Computed values

r²SCAN on r²SCAN+rVV10 geometries predicts that a Cl atom (in Cl3Si; bonded to Si, and to Ru of the surface; one of 2 alike) of reacted SiCl4 (split into Cl3Si (on Ru) and Cl (on Ru)) on clean Ru(0001) surface (adsorbate coverage of 0.99 per nm²) (remark: other products may be lower) has a ground-state q_Bader(Cl) of -0.67 e, a net Bader charge of the core-ionized chlorine atom, core-hole charge included of -0.08 e, an extra electrons in the adsorbate's Bader volumes with the core hole relative to the ground state (overestimate of charge transfer) of 0.65 and a CLS_max − CLS_min for Cl 2p3/2 over like atoms (initial state) of 0.05 eV.
hybrid DFT (HSE06) gives substitutional Sn on the Te site in 2H-molybdenum ditelluride (remark: a charge may not be stable) an E(1-/2-) - E_VBM of 0.95 eV and an E_CBM - E(1-/2-) of 0.25 eV.
HSE06 on r²SCAN geometries predicts that an O atom (bonded to 1 Ga and 3 Zn; 2.84 Å from the defect) at an O vacancy (charge 0; the missing O was bonded to 1 In, 1 Ga and 2 Zn; nearest metals Zn at 1.6 Å, Ga at 1.8 Å, Zn at 1.8 Å, In at 2.9 Å and Zn at 3.4 Å) in amorphous indium gallium zinc oxide with an atomic ratio of In:Ga:Zn = 2:1:2 (remark: such values missed their lab check; a learned potential made the glass) has a C_Q (e²qQ/h) of ¹⁷O of -3.03 MHz.
PBEsol ΔSCF on r²SCAN+rVV10 geometries predicts that a C atom (bonded to 3 H and C) of intact adsorbed acetic acid on bare GaAs(110) (coverage 0.74 per nm²) (remark: not checked against measurements) has a C 1s core-level shift (CLS) from the line of C with bonds to 3 H and to C in gas-phase AcOH of -0.82 eV.
r²SCAN ΔSCF on r²SCAN+rVV10 geometries gives a C atom (bonded to H and 2 C; one of 2 alike) of intact adsorbed benzotriazole on bare Si(100), with buckled dimers (p(2×2)) (coverage 0.85 per nm²) (remark: not checked against measurements; less sure, as electrons probably drifted into a level that the hole pulls down) a core-level C 1s binding-energy shift (relative to C bonded to H and 2 C in gaseous benzotriazole, 1.38 and 1.39 Å from its heavy neighbours) of -0.60 eV and a final-state (screening) part of the C 1s shift (relative to C bonded to H and 2 C in gaseous benzotriazole, 1.38 and 1.39 Å from its heavy neighbours) of -1.82 eV.
r²SCAN+rVV10 gives the reaction [C2H3O2]* + Ru(acac)3 → acac* + [C2H3O2]Ru(acac)2 (Ru(acac)3 = tris(acetylacetonato)ruthenium) at a full inhibitor layer of acetic acid (bound by AcOH + OH* → C2H3O2* + H2O; 0.7 per nm²) on methylated amorphous SiO2 with 2.8 Si-CH3/nm² and 1.4 OH/nm² (model of SiOCH) (A = 1.45 nm² per cell) (remark: not checked against measurements; one patch of a glass that a learned potential made; the slab may have a lower form) an overall reaction energy, separated reactants to separated products of 0.60 eV.
rev-vdW-DF2//r²SCAN+rVV10 gives HfI4 adsorbed on amorphous Al2O3 with 7.2 OH per nm² (1.11 nm² cell) (remark: not checked against measurements; includes a surface proton's move; one patch of a glass that a learned potential made; the slab has a lower form) an energy change on adsorption of the intact molecule (negative if bound) of -1.97 eV.
r²SCAN+SOC + Boltzmann transport with a constant relaxation time gives RuHfGe (P-62m, no. 189) (structure optimized with r2SCAN) (remark: the same calculation in r2SCAN missed its lab check on Hall coefficients for a constant mean free path; a component's sign depends on the scattering that is assumed; so anisotropic that a polycrystal's value can lie far from the mean) a low-field ordinary Hall constant at 295 K for a field applied along the a direction (positive if hole-like) of 0.641 ×10⁻¹⁰ m³/C, an ordinary part of the weak-field Hall coefficient at 295 K for H//c (RH < 0 if electron-like) of -15.0 ×10⁻¹⁰ m³/C and a direction-averaged initial slope dρ_H/dB of the ordinary Hall resistivity at 295 K (negative if electron-like) of -4.59 ×10⁻¹⁰ m³/C.
PBEsol ΔSCF on r²SCAN+rVV10 geometries predicts that an N atom (in ClH7HfN3Si; bonded to H, Si and Hf) of the adsorbed product of the step Hf-N-H* + SiH2Cl2 → Hf-N-SiH2Cl* + HCl (earlier: HfCl4 binds at N-H and loses Cl as HCl, then NH3 replaces the grafted group's Cl with NH2, releasing HCl (three times)) on β-Si3N4(0001) surface with 6.0 NH2 and 6.0 NH groups per nm² (adsorbate coverage of 0.67 per nm²) (remark: its lab check passed, but had no case like this; the product may have lower forms) has a N 1s core ionization energy (relative to the vacuum level of the surface with no adsorbate, calibrated using one experimental peak) of 400.08 eV and a XPS chemical shift of N 1s from the substrate component of -0.47 eV.
DD-RSH-CAM gives substitutional B on the Hf site in hafnia (Pca21, no. 29) a nearest-neighbour B–O distance, charge state +3 of 1.39 Å, a B displacement from the ideal lattice site, charge state +3 of 1.14 Å, a nearest-neighbour B–O distance, charge state +2 of 1.42 Å, a B displacement from the ideal lattice site, charge state +2 of 1.13 Å, a nearest-neighbour B–O distance, charge state +1 of 1.46 Å and a B displacement from the ideal lattice site, charge state +1 of 0.99 Å.
PBE0-D3(BJ)//ωB97X-D3(BJ) predicts that gaseous Mo(NH2O)(OH)Br2 (remark: the singlet is spin-contaminated, so the true gap may be twice this) has a ΔE(triplet → singlet) of 34.7 kJ/mol.
HSE06-D3(BJ)//r²SCAN+rVV10 with a ωB97M-V cluster correction predicts that the reaction H2(g) + F* → H* + HF(g) (exchange with a surface group; the two bonds swap partners) at a surface Ge atom on F/Ge(111) (A = 1.25 nm² per surface cell) (remark: not checked against measurements; a state may be no true minimum) has an energy barrier of the reverse surface reaction, from adsorbed products of 1.92 eV.
DFT (r2SCAN) gives an H atom (neighbours In at 1.89 Å (which has 4 O), Zn at 1.99 Å (3 O), In at 2.40 Å (4 O); nearest O at 2.62 and 2.67 Å) at an O vacancy holding one H (charge +1; as H on metal; the missing O was bonded to 2 In and 2 Zn; nearest metals Zn at 2.0 Å, In at 2.2 Å, Zn at 2.2 Å, In at 2.3 Å and Ga at 3.7 Å) in amorphous In-Ga-Zn oxide (In:Ga:Zn = 5:1:6) (remark: such values missed their lab check, which had only other elements; a learned potential made the glass) an electric quadrupole coupling constant C_Q of the ²H nucleus of 0.035 MHz and an EFG asymmetry parameter η of 0.63.
BEEF-vdW on rescaled rev-vdW-DF2 geometries gives O_Mo in MoSi2(112) (tetragonal, Si-terminated, site depth 5.0 Å) (O moves off-site on relaxation) (remark: the same calculation in rev-vdW-DF2 missed its lab check on pure metals) a reaction energy for substituting O for Mo, consuming H2O(g) and releasing H2(g) and Mo(s) of 4.07 eV.
r²SCAN+rVV10 predicts that the reaction Si2H6(g) → Si2H5* + H* (dissociative adsorption; Si2H5 goes to the Ge atom and H to the Ga atom) at the two atoms of one dimer (bare Ge and bare Ga) on adsorbate-free Ge(001)-(2×1) (A = 2.56 nm² per surface cell) has a ZPE correction to the activation barrier, relative to the adsorbed state of -0.03 eV, a ZPE correction to the transition state energy, referenced to the separated reactants of -0.02 eV, a zero-point energy correction to the adsorption energy before reaction of 0.02 eV and a ZPE correction to the reaction energy, separated reactants → product of 0.00 eV.
ωB97X-D3(BJ) gives the product complex of the gas-phase reaction MoCl5 + Si(OH)(NH2)3 → Mo(OSi(NH2)3)Cl4 + HCl (doublet; second reactant: a molecular model of a silanol on nitride; surface modeled: silicon nitride) a ΔS(298 K, 1 bar) relative to separated reactants of -187.7 J/(mol K), a Mo–N bond length (additional bond between the reactants) of 2.29 Å, a Mayer bond order for the additional inter-reactant Mo-N bond of 0.48, a net Hirshfeld charge on the first reactant moiety of -0.22 e and a net spin population on the first reactant fragment of 1.01.